DFT results

crystal, space group, method, result
LaYAu4, P4/mmm, r²SCAN, n(La 5d) per atom summed over filled states 2.3; normalized first moment of the occupied La 5d projected density of states about EF -2.97 eV; n(La 4f) per atom summed over filled states 0.2; normalized first moment of the occupied La 4f projected density of states about EF -2.73 eV; n(Y 4d) per atom summed over filled states 2.2; normalized first moment of the occupied Y 4d projected density of states about EF -3.10 eV
Ni3ZrS3, R-3, r²SCAN, logarithmic volume derivative of the magnetic moment 1.19; bulk modulus of elasticity 127 GPa
Pd3In2Bi2, #166, r2SCAN+rVV10, DOS at EF with SOC 0.38 per eV per atom
Y2Cd3Pb3, Pmmm, r²SCAN, optical absorption per unit volume of a small spherical particle in water between 400 and 700 nm 16 μm²/μm³; optical absorption per unit volume of a small spherical particle in water between 700 and 1350 nm 3.4 μm²/μm³
CaPdAl3, #62, r²SCAN, ρλ along the worst axis 37.7 ×10⁻¹⁶ Ω m²
Nb2IrPd2, #71, r²SCAN, bare Drude plasma energy 5.69 eV; minimum unscreened plasma energy over polarizations 3.22 eV; energy of the lowest plasmon mode 12.20 eV; percentage of solar radiation absorbed by an opaque slab 38 %; T_vis of a 10 nm film 17 %; width of the photon-energy range with hyperbolic dispersion 0.00 eV
cesium tetraiodogallate (CsGaI4), #82, r2SCAN+rVV10, me* 1.00 mₑ
orthorhombic dysprosium barium copper oxide, -, r²SCAN, average Ba Bader charge 1.55 e; average Dy Bader charge 2.20 e; average Cu Bader charge 1.11 e; average O Bader charge -1.24 e
CsRbPdCl4, Pmmm, r2SCAN+rVV10, me* 1.50 mₑ
RbCo2PdBr8, P-1, HSE, calculated energy band gap 1.01 eV
Mg3IrIn, #11, r²SCAN, density of electronic states at εF 0.37 per eV per atom
Y6Ir2Te3Se, #12, r2SCAN+rVV10, average Y Bader charge 1.73 e; average Ir Bader charge -2.38 e; average Te Bader charge -1.38 e; average Se Bader charge -1.49 e